Simulation summary

Task: estimate the r2SCAN+rVV10 result for the reaction AsH3(g) → AsH2* + H* (dissociative adsorption; AsH2 goes to the In atom and H to the P atom) at two top atoms that surface each other across a trough (bare In and bare P) on clean InP(110) (1.47 nm² cell).
Answer: saddle-point distance R(As···In) of the bond formed in the reaction 2.70 Å, saddle-point distance R(H···P) of the bond formed in the reaction 1.71 Å, TS bond length of the scissile As-H bond 1.84 Å and lower bound on the magnitude of the TS imaginary frequency 640 cm^-1